Simulation summary

trigonal RhIrTe4 [#164] / DFT (r2SCAN) (remark: the crystal is unstable) / −ΔE_rxn for O2 uptake 2.84 eV per molecule
triclinic LaMoO4Br [#2] / hybrid DFT (HSE06) / calculated bandgap 3.24 eV
cubic Ti2OsCu3Al2 [#224] / DFT-PBE / formation energy -0.35 eV atom⁻¹
hexagonal LaRhSn [#189] / DFT (r2SCAN) / density 8.66 g/cm^3 / E_coh 5.15 eV atom⁻¹ / density of states at the Fermi level 0.831 per eV per atom
tetragonal CsLi2I3 [#115] / DFT (r2SCAN) / formation energy -1.51 eV atom⁻¹
hexagonal TiNiZn [#194] / DFT-PBE / density 7.02 g/cm^3 / ΔE vs. competing phases 20 meV per atom / E_coh 4.03 eV atom⁻¹ / density of states at the Fermi level 0.69 per eV per atom
wolframite-type GaTaO4 [P2/c] / DFT (r2SCAN) / ε∞ (r2SCAN) 4.59
hexagonal Mn3Co3BeB2 [#174] / DFT-PBE / volume 9.6 A^3/atom
monoclinic Li3MnF6 [#12] / r²SCAN+U / density 3.23 g/cm^3 / ΔE vs. competing phases 58 meV per atom
trigonal BaOs2O6 [#162] / DFT (r2SCAN) / volume 15.2 A^3/atom
orthorhombic Er7Si2Po2 [#44], element: F / DFT (r2SCAN) (remark: 4f levels left out) / mean fluorine binding energy at interstitial sites 5.88 eV / volumetric swelling on fluorine uptake 2.5 % / fluorine uptake in atoms per formula unit 2 / energy of the F-filled structure relative to competing phases 71 meV per atom / average binding energy Eb of the fluorine filling the structure 5.88 eV
monoclinic K3AlH6 [#14] / DFT-PBE / volume 15.7 A^3/atom
tetragonal Li2CuSiO4 [#121] / DFT-PBE / formation energy -1.98 eV atom⁻¹
tetragonal Bi4CuCoO8 [#85] / r²SCAN+U / site magnetic moment (max.) 2.49 μB / saturation magnetic polarisation Js 0.00 T
cubic Cs2BeCoO4 [#216] / DFT (r2SCAN) / density 5.21 g/cm^3 / ΔE vs. competing phases 95 meV per atom / E_coh 4.41 eV atom⁻¹
cubic U2Hf6N7 [#225] / DFT (r2SCAN) / volume 13.1 A^3/atom
Li5AlS4 [Pm] / hybrid DFT (HSE06) / volume 16.8 A^3/atom
hexagonal LaIr3B2 [#191], compare: mixture / RPBE against the same mixture / energy above the competing-phase mixture (RPBE) 39 meV per atom
monoclinic FeP2O7 [#5] / r²SCAN+U / total magnetic moment per atom 0.00 μB per atom
cubic NaCaAs [#216] / hybrid DFT (HSE06) / calculated smallest valence-to-conduction band separation at the same k-point 2.43 eV
monoclinic Gd2Ir11B4 [#12] / DFT (r2SCAN) / total magnetic moment per atom 0.82 μB per atom
Cs2PoO3 [P63] / DFT (r2SCAN) / density 5.34 g/cm^3 / ΔE vs. competing phases 19 meV per atom / E_coh 3.41 eV atom⁻¹
monoclinic Mn3CrO8 [#10] / r²SCAN+U / density 5.12 g/cm^3 / ΔE vs. competing phases 8 meV per atom
monoclinic Li3NiF6 [#12] / r²SCAN+U / total magnetic moment per atom 0.00 μB per atom